Computed values

(11-20)-oriented LaTiNi2Ge2 surface (P-3m1, No. 164), 6.1 Å film by PBEsol -> surface energy per unit area 1.8 J m⁻²
(11-20)-oriented VGaO2 surface (R-3m, No. 166), 5.5 Å film by HSE06 (remark: doubtful: it includes the strain energy of another functional's geometry) -> surface energy per unit area 0.6 J m⁻²
(0001)-oriented Mg4PdZn2 surface (R-3m, No. 166), 21.6 Å film by r2SCAN -> surface energy per unit area 0.8 J m⁻²
(100)-oriented Mg3Au2Zn2 surface (Cmmm, No. 65), 10.1 Å film by LDA (remark: doubtful: it includes the strain energy of another functional's geometry) -> surface energy per unit area 1.2 J m⁻²
(110)-oriented BiSO3F surface (P21/m, No. 11), 7.6 Å film by HSEsol+SOC (remark: doubtful: it includes the strain energy of another functional's geometry) -> surface energy per unit area 0.3 J m⁻²
(10-10)-oriented Sc4AgZn2Al surface (R-3m, No. 166), 6.8 Å film by HSE06 (remark: doubtful: it includes the strain energy of another functional's geometry) -> surface energy per unit area 1.5 J m⁻²
(110)-oriented MgTiCuIn surface (P4mm, No. 99), 10.7 Å film by BEEF-vdW (remark: doubtful: it includes the strain energy of another functional's geometry) -> surface energy per unit area 1.1 J m⁻²
(11-20)-oriented LiCaGaF6 surface (P312, No. 149), 10.2 Å film by PET-MAD-S 1.6+D3(BJ) (machine-learned potential) -> surface energy per unit area 0.9 J m⁻²
(010)-oriented Al2B3As3Sb2 surface (Imm2, No. 44), 3.7 Å film by r2SCAN (remark: doubtful: the cells may differ in a second way, such as a distortion that only some of them made, so their differences needn't come from the stated change) -> surface energy per unit area 0.7 J m⁻²
(010)-oriented Cd2ZnTe3 surface (Cc, No. 9), 13.5 Å film by HSE06 -> surface energy per unit area 0.2 J m⁻²
(110)-oriented PbSn2SSe2 surface (I4/mmm, No. 139), 11.8 Å film by PBEsol -> surface energy per unit area 0.2 J m⁻²
(010)-oriented Mg3HfTi2N6 surface (C2/m, No. 12), 9.2 Å film by HSE06 -> surface energy per unit area 2.5 J m⁻²
(10-10)-oriented wurtzite CdO surface (P63mc, No. 186), 12.6 Å film by r2SCAN -> surface energy per unit area 0.9 J m⁻² [lab value: CdO (Fm-3m): mean surface energy = 0.5 J/m² (rough surface enthalpy from heat of dissolution of powder, heat of solution calorimetry)]
(100)-oriented Pu2Pd2In surface (P4/mbm, No. 127), 11.1 Å film by LDA (remark: not the ground state; doubtful: it includes the strain energy of another functional's geometry) -> surface energy per unit area 1.6 J m⁻²
Pb4SnSSe4 (R3m), (11-20) surface, 4.3 Å film by revTPSS (remark: doubtful: it includes the strain energy of another functional's geometry) -> surface energy per unit area 0.2 J m⁻²
Cu4Al (P21/m), (100) surface, 8.4 Å film by HSE06 (remark: doubtful: it includes the strain energy of another functional's geometry) -> surface energy per unit area 1.6 J m⁻²